DFT results

SnGeO4 [I-4m2], -0.8% biaxial strain in the (001) plane
functional: SG4
strain energy per atom: 1.318 meV per atom
average in-plane stress (tensile positive): -1.937 GPa